β-Mn$_2$V$_2$O$_7$, -1.2% uniaxial strain parallel to [010] / SCAN / net spin moment 0.9 μB/atom
Mn$_2$AsCl (P3m1, no. 156) / r2SCAN+rVV10 (remark: not the ground state) / net spin moment 2.4 μB/atom
SrCaZrVO6 (Pmmm) / DFT-PBEsol / net spin moment 0.1 μB/atom
KZnVF$_7$ (Cmcm, no. 63) / DFT-r2SCAN / net spin moment 0.1 μB/atom
NdPt$_5$ (P6/mmm, no. 191), +1% uniaxial strain parallel to [0001] / revPBE / net spin moment 0.5 μB/atom
LuCo4As2 (Pmn21) / DFT-PBE / net spin moment 0.0 μB/atom
RbKDy$_2$S$_4$ (C2/m, no. 12), (001) plane strained biaxially by -3% / DFT-HSE06 / net spin moment 1.2 μB/atom
KCuVN2 (P-4m2), -1.5% biaxial strain in the (001) plane / DFT (LDA) (remark: doubtful) / net spin moment 0.0 μB/atom